With DFT (PBEsol), we obtain for CeHfO4 (space group P4/mmm) (superlattice with 1/1 periodicity) (remark: doubtful) an electron band mass of 3.40 mₑ. With MACE-MPA-0+D3(BJ) (machine-learned potential), we obtain for As2Mg3 (space group Pn-3m) a ΔE_f of -0.45 eV per atom. In experiments on As2Mg3 (phase not stated), the formation enthalpy is -88.8 kcal/mol (298 K). With DFT (PBEsol), we obtain for a sheet of HfSTe (two layers, parallel, Te over Hf) (remark: doubtful) a work function of 4.96 eV. With revPBE, we obtain for CMo2NRuTi (space group Imm2) (superlattice with 1/1 periodicity) a N(E) within ~0.4 eV of E_F of 0.558 states/eV per atom. Calculations on GeO8SiSn2 (space group I-4) with RPBE yield a calculated E_gap of 1.78 eV. Calculations on 1T-SSeSn with r2SCAN+D3(BJ) yield a ΔE_f of -0.51 eV per atom. Calculations on Cd3S2SeTeZn (space group Pm) (superlattice with 1/1 periodicity) with Stillinger-Weber (force field) yield a Debye temperature (elastic) of 278.4 K. Calculations on Co2Ni2PdPt (space group P3m1) (superlattice with 2/2 periodicity) with DFT (PBEsol) yield a ρ of 12.20 g/cc, an avg. NN distance r_NN of 2.479 Å, a lattice parameter a of 2.610 Å, a unit cell dimension c of 24.77 Å, a Pd–neighbour distance averaged over the 12 closest atoms of 2.615 Å and a Pt–neighbour distance averaged over the 12 closest atoms of 2.624 Å.